Simulation summary

## hexagonal V₃Ga (P6₃/mmc)
DFT (LDA) results
calculated energy gap: 0.00 eV
observed: V3Ga (phase not stated): band gap = 0 eV (a metal, no gap)

## RuIr3O8 (C2/m), +1.5% shear strain between [001] and [100]
TPSS results
density of states N(E) averaged over approximately E_F ± 0.4 eV: 0.469 states/eV per atom

## KPS3 (C2/m)
mBJ results
harmonic mean of the directional hole effective masses: 2.368 m₀

## trigonal HfMoN₂ (P3̄m1), +0.8% (101̄0) biaxial strain
DFT (PBE) results
c: 5.854 Å
theoretical density: 11.26 g/cm³
nearest-neighbor distance averaged over all atoms: 2.237 Å
smallest first-neighbour distance of molybdenum: 2.223 Å
longest Mo bond length in the first coordination shell: 2.226 Å
strain along the (101̄0) plane normal: -0.537 %

## monoclinic ordered ZnIn₀.₅Al₁.₅O₄ (Cm), -1.5% (100) biaxial strain
DFT (PBE) results
remark: doubtful
harmonic mean of the directional hole effective masses: 1.984 m₀

## trigonal ZrWC (P3m1)
DFT (PBE) results
average volume per atom: 14.5 A^3/atom

## trigonal PbSi₇C₈ (P3m1), ε_[0001] = -1%, uniaxial
PBE+D3(BJ) results
remark: doubtful: the gap is so narrow that the bands may be crossed or inverted
calculated lowest direct band-gap energy E_dir: 1.442 eV

## O1-CoO₂
DFT (r2SCAN) results
magnetic moment per atom: 0.33 Bohr magnetons per atom

## orthorhombic Ca₃Ti₂SnO₉ (Amm2)
DFT (PBE) results
harmonic mean of the directional hole effective masses: 2.551 m₀

## cubic MnRhAg₂ (Fm3̄m), pressure: 3 GPa
DFT (PBE) results
calculated energy gap: 0.00 eV

## monoclinic Y₃In₄N₇ (C2/m), keeping the Y₃Sc₄N₇ lattice
DFT (r2SCAN) results
electron effective mass m*: 0.20 m₀

## A15 Nb₃Al
DFT (LDA) results
average volume per atom: 16.7 A^3/atom